Simulation summary

Q: What does scalar-relativistic r²SCAN give for an isolated pair of neutral Tc and La atoms (lowest electronic state found, positive if the La end is positive)?
A: The dipole moment at R = 1.4 Å is 1.05 D, the dipole moment at R = 1.5 Å is 1.34 D, the dipole moment at R = 1.6 Å is 1.68 D, the dipole moment at R = 1.8 Å is 2.44 D and the dipole moment at R = 2 Å is 3.97 D.

Task: estimate the PBE0-D3(BJ) result for gaseous AlMeCl2(thf) (thf: tetrahydrofuran).
Answer: μ 6.74 D, E_HOMO -7.84 eV, calculated E_gap (HOMO-LUMO) 7.29 eV, zero-point vibrational energy (ZPVE) 417.1 kJ/mol, molar entropy under standard conditions of pressure, 298 K 459 J/(mol K) and harmonic frequency of the mode with the highest IR intensity 696 1/cm